Calculated properties

crystal	symmetry	system	method	remark	result
YRh₂B₂C	#139	(100) surface plane, 3.7 Å film	DFT (PBEsol)	-	DOS within ~0.2 eV of E_F 0.413 states/eV per atom
Hf5NbN6	P-6m2	neutral Nb vacancy, 48-atom cell, from the pure elements	r2SCAN meta-GGA	-	energy of formation 2.88 eV
Pt₇Ni₂	-	(112̄0)-oriented film, about 7 Å thick ({211} on the underlying cubic axes), with Pd for the outermost Pt	r2SCAN meta-GGA	doubtful	work function Φ 4.91 eV
SrSbO3	R3	-	DFT-LDA	-	reciprocal of the direction-averaged inverse hole effective mass 5.188 m0
K₂CrOF₅	#63	-	optB86b-vdW+U	-	maximum local spin moment 1.202 μ_B
InGa₂Al₃Sb₆	#8	In_Ga[0] (site 2 of 2), 36-atom cell, from the pure elements	HSE06 hybrid DFT	doubtful: it includes the strain energy of another functional's geometry	energy of formation 0.13 eV
NbIr2Co	P4/mmm	Mn substituting for Co, 1 in 8	DFT (PBEsol)	doubtful: the cells may be in different spin or electronic states, so their differences needn't come from the stated change	substitutional energy 0.19 eV
PdNiIn₃	#164	(101̄0) surface plane, 15.4 Å film	DFT (PBEsol)	-	work function Φ 4.47 eV
Pd₇CuAs₂	#139	(100) surface plane, 4.0 Å film	HSEsol	doubtful	DOS within ~0.2 eV of E_F 0.205 states/eV per atom
ilmenite-type magnesium metagermanate	#148	(101̄1) surface plane, 4.1 Å film	DFT (PBEsol)	-	IP 5.42 eV
Cu₃Al	#156	(112̄0) surface plane, 6.6 Å film	r2SCAN meta-GGA	-	work function Φ 4.38 eV
TiNb4TaC6	P1	neutral C vacancy (next to 4 Nb and 2 Ti), 36-atom cell, from the pure elements	OFR2	doubtful: it includes the strain energy of another functional's geometry	energy of formation 0.57 eV